According to rVV10, C6H5ClN2 [P-1] (at 6 GPa) (remark: without LO-TO splitting) has a maximum zone-center phonon frequency (no LO-TO splitting) of 3266 cm^-1.

At the DFT (PBEsol) level, Hg3PI3 [Pm] (remark: without LO-TO splitting) shows a maximum zone-center phonon frequency (no LO-TO splitting) of 337 cm^-1.

According to SevenNet-0 (machine-learned potential), MnFe3S4 (manganese iron sulfide) [P-42m] (remark: without LO-TO splitting) has a maximum zone-center phonon frequency (no LO-TO splitting) of 439 cm^-1.

According to PET-OMAD-S (machine-learned potential), Ga2AlNAs2 [P-3m1] (remark: without LO-TO splitting) has a maximum zone-center phonon frequency (no LO-TO splitting) of 270 cm^-1.

At the DFT (PBEsol) level, the Y-Ag-Zn-Ga compound Y4Ag2ZnGa [R-3m] (remark: without LO-TO splitting) shows a maximum zone-center phonon frequency (no LO-TO splitting) of 152 cm^-1.

At the r2SCAN meta-GGA level, the Ba-Pd compound BaPd5 [F-43m] (remark: without LO-TO splitting) shows a maximum zone-center phonon frequency (no LO-TO splitting) of 248 cm^-1.

According to MACE-MPA-0 (machine-learned potential), CoAg [P21/m] (remark: doubtful; without LO-TO splitting) has a maximum zone-center phonon frequency (no LO-TO splitting) of 207 cm^-1.

According to MACE-MPA-0+D3(BJ) (machine-learned potential), MgHgZn2Te4 (magnesium mercury zinc telluride) [R3m] (remark: without LO-TO splitting) has a maximum zone-center phonon frequency (no LO-TO splitting) of 264 cm^-1.